{"formula": "orthorhombic MgNbPt2", "sg": "Cmmm", "xc": "PBEsol", "volume per atom [A^3/atom]": 15.6}
{"formula": "tetragonal Hf4Mn", "sg": "I4/m", "xc": "r2SCAN", "formation energy per atom [eV atom⁻¹]": 0.02}
{"formula": "orthorhombic MgZr3", "sg": "Cmcm", "xc": "PET-MAD-S 1.6 (machine-learned potential)", "lowest zone-center optical phonon frequency (negative if imaginary) [cm⁻¹]": 72.53}
{"formula": "cubic Sr2Sn", "sg": "Fm-3m", "xc": "LDA", "m_h* (harmonic average over directions) [m_e]": 0.430, "isotropic shear modulus μ (Hill approximation) [GPa]": 17.08, "Young's modulus (Voigt–Reuss–Hill average) [GPa]": 42.97, "elastic tensor component C11 [GPa]": 58.22, "elastic tensor component C12 [GPa]": 15.31}